compound & symmetry & system & functional & remark & result \\
\hline
In$_{4}$Li$_{5}$ & P$\bar{3}$m1 & crystal structure from r2SCAN & r2SCAN & - & specific Sharvin conductance, (0001) plane 0.316 ×10¹⁵ S/m²; specific Sharvin conductance, (10$\bar{1}$0) plane 0.305 ×10¹⁵ S/m²; specific Sharvin conductance, (11$\bar{2}$0) plane 0.307 ×10¹⁵ S/m²; specific Sharvin conductance, (10$\bar{1}$1) plane 0.303 ×10¹⁵ S/m² \\
PtLu$_{2}$ & Pnma & after r2SCAN structural relaxation, unit cell with b < a < c & HSE06 & - & specific Sharvin conductance, (001) plane 0.332 ×10¹⁵ S/m²; specific Sharvin conductance, (100) plane 0.227 ×10¹⁵ S/m²; specific Sharvin conductance, (010) plane 0.428 ×10¹⁵ S/m²; specific Sharvin conductance, (110) plane 0.377 ×10¹⁵ S/m²; specific Sharvin conductance, (101) plane 0.268 ×10¹⁵ S/m²; specific Sharvin conductance, (011) plane 0.398 ×10¹⁵ S/m² \\
Rh$_{3}$LaSi$_{2}$ & Imma & at the r2SCAN equilibrium geometry, lattice constants ordered c < a < b & r²SCAN + SOC & - & specific Sharvin conductance, (111) plane 0.192 ×10¹⁵ S/m² \\
RuNbB & Pmma & r2SCAN-optimized geometry with lattice parameters b < c < a & LAK & - & specific Sharvin conductance, (111) plane 0.666 ×10¹⁵ S/m² \\
Sn$_{6}$Au$_{4}$K & Fddd & r2SCAN-relaxed structure, a < b < c & r2SCAN & - & specific Sharvin conductance, (001) plane 0.163 ×10¹⁵ S/m²; specific Sharvin conductance, (100) plane 0.316 ×10¹⁵ S/m²; specific Sharvin conductance, (010) plane 0.339 ×10¹⁵ S/m²; specific Sharvin conductance, (110) plane 0.327 ×10¹⁵ S/m²; specific Sharvin conductance, (101) plane 0.304 ×10¹⁵ S/m²; specific Sharvin conductance, (011) plane 0.324 ×10¹⁵ S/m² \\
breithauptite (NiSb) & P6$_{3}$/mmc & - & r2SCAN & not checked against measurements & specific Sharvin conductance, (0001) plane 0.786 ×10¹⁵ S/m²; specific Sharvin conductance, (10$\bar{1}$0) plane 0.757 ×10¹⁵ S/m²; specific Sharvin conductance, (11$\bar{2}$0) plane 0.760 ×10¹⁵ S/m²; specific Sharvin conductance, (10$\bar{1}$1) plane 0.736 ×10¹⁵ S/m²; direction-averaged specific Sharvin conductance 0.743 ×10¹⁵ S/m² \\
Pb$_{3}$Lu & Pm$\bar{3}$m & crystal structure from r2SCAN & PBEsol & - & specific Sharvin conductance, (001) plane 0.758 ×10¹⁵ S/m²; specific Sharvin conductance, (110) plane 0.740 ×10¹⁵ S/m²; specific Sharvin conductance, (111) plane 0.733 ×10¹⁵ S/m² \\
Ru$_{2}$Lu$_{3}$Ge$_{3}$ & Cmcm & r2SCAN-relaxed structure, a < b < c & r2SCAN & - & specific Sharvin conductance, (001) plane 0.165 ×10¹⁵ S/m²; specific Sharvin conductance, (100) plane 0.311 ×10¹⁵ S/m²; specific Sharvin conductance, (010) plane 0.201 ×10¹⁵ S/m²; specific Sharvin conductance, (110) plane 0.295 ×10¹⁵ S/m²; specific Sharvin conductance, (101) plane 0.301 ×10¹⁵ S/m²; specific Sharvin conductance, (011) plane 0.189 ×10¹⁵ S/m² \\
Pt$_{2}$Mo$_{3}$N & P4$_{1}$32 & crystal structure from r2SCAN & HSE06 & - & specific Sharvin conductance, (001) plane 0.105 ×10¹⁵ S/m²; specific Sharvin conductance, (110) plane 0.101 ×10¹⁵ S/m²; specific Sharvin conductance, (111) plane 0.103 ×10¹⁵ S/m² \\
Chevrel-type Mo$_{6}$CdSe$_{8}$ & - & crystal structure from r2SCAN & r2SCAN & - & specific Sharvin conductance, (0001) plane 0.178 ×10¹⁵ S/m²; specific Sharvin conductance, (10$\bar{1}$0) plane 0.159 ×10¹⁵ S/m²; specific Sharvin conductance, (11$\bar{2}$0) plane 0.157 ×10¹⁵ S/m²; specific Sharvin conductance, (10$\bar{1}$1) plane 0.165 ×10¹⁵ S/m² \\
AlNb$_{2}$C MAX phase & P6$_{3}$/mmc & crystal structure from r2SCAN & r2SCAN & - & specific Sharvin conductance, (0001) plane 0.259 ×10¹⁵ S/m²; specific Sharvin conductance, (10$\bar{1}$0) plane 0.663 ×10¹⁵ S/m²; specific Sharvin conductance, (11$\bar{2}$0) plane 0.673 ×10¹⁵ S/m²; specific Sharvin conductance, (10$\bar{1}$1) plane 0.656 ×10¹⁵ S/m² \\
Zr5AgSb3 & P63/mcm & r2SCAN structure & r²SCAN + SOC & - & specific Sharvin conductance, (0001) plane 0.390 ×10¹⁵ S/m²; specific Sharvin conductance, (10$\bar{1}$0) plane 0.206 ×10¹⁵ S/m²; specific Sharvin conductance, (11$\bar{2}$0) plane 0.208 ×10¹⁵ S/m²; specific Sharvin conductance, (10$\bar{1}$1) plane 0.344 ×10¹⁵ S/m² \\